Simulation summary

PET-OMat-S (machine-learned potential) gives In₆PAs₄Sb (space group #156) a B0 of 46 GPa.